Simulation summary

Formula	Symmetry	Case	Functional	γ (relative to bulk and molecular H2) [J m-2]
ordered Sn0.25Ge0.75(11-20) surface	#160	film thickness: 4.2 Å, termination: H	PBEsol	0.350
lonsdaleite (carbon)	-	(10-11) slab, film thickness: 6.8 Å, termination: H	PET-MAD-S 1.6+D3(BJ) (machine-learned potential)	-0.698